Crystal & Symmetry & System & Functional & Conduction-band effective mass [m_e] & measured \\
\hline
GeH3BCl5AsSi & P21/m & at 1 GPa & rVV10 & 1.05 & - \\
chalcopyrite-type ZnSiP$_{2}$ & - & -2.4% biaxial strain parallel to (110) & GLLB-SC & 0.35 & unstrained ZnSiP2 (I-42d): electron mass = 0.11 m_e (300 K, Hall effect) \\